Calculated properties

Si(100)-(2×1), with one F on each dimer atom, etch step (*Si)2(*SiF)SiF + F2(g) → (*Si)(*SiF)SiF2 + *SiF (F2 breaking the Si-Si back bond; biaxially strained by +2%), 1.23 nm² cell by HSE06-D3(BJ)//r2SCAN+rVV10 (remark: its k-points omit Γ, so the gap may be too wide) -> calculated energy gap E_g of the thin slab with its surface states prior to the reaction 1.85 eV, E_HOMO (slab, before reaction, vs. vacuum) -7.24 eV, lowest unoccupied level of the slab relative to the vacuum level before reaction -5.39 eV, calculated band gap E_g of the thin slab after reaction (surface states included, any gas-phase product removed) 2.05 eV, position of the slab's highest occupied electronic level after the step and loss of any gaseous product (vacuum level set to zero) -7.39 eV, vacuum-referenced energy of the slab's lowest unoccupied state after reaction and desorption of any volatile product -5.34 eV
β-Si3N4(0001) with 6.0 OH and 6.0 NH per nm², etch step (*N)2(*NH)SiF + HF(g) + NH3(g) → (*N)(*NH)SiF2 + *NH + NH3(g) (HF breaking the Si-N back bond (to *N), with NH3 as the proton's relay), 1.50 nm² cell by HSE06-D3(BJ)//r2SCAN+rVV10 (remark: one edge is a state of the slab's back; the surface is metastable, as it has a lower form) -> calculated energy gap E_g of the thin slab with its surface states prior to the reaction 4.99 eV, E_HOMO (slab, before reaction, vs. vacuum) -7.22 eV, lowest unoccupied level of the slab relative to the vacuum level before reaction -2.22 eV, calculated band gap E_g of the thin slab after reaction (surface states included, any gas-phase product removed) 5.02 eV, position of the slab's highest occupied electronic level after the step and loss of any gaseous product (vacuum level set to zero) -7.22 eV, vacuum-referenced energy of the slab's lowest unoccupied state after reaction and desorption of any volatile product -2.20 eV
amorphous SiO2 surface with 1.4 free OH/nm², etch step (*O)3Si(OH) + HF(g) → (*O)2SiF(OH) + *OH (HF breaking the Si-O back bond, with a neighbouring group of the surface as the proton's relay), at the silicon atom originally bound to oxygen at 1.62, 1.63, 1.65 and 1.66 Å, with the 1.63 Å bond being cleaved, 1.45 nm² slab model by HSE06-D3(BJ)//r2SCAN+rVV10 (remark: one patch of a glass that a learned potential made; one site of one small amorphous model; other bonds change too; the surface is metastable, as it has a lower form) -> calculated thin-slab energy gap with the products still on the surface, taking surface states into account 6.76 eV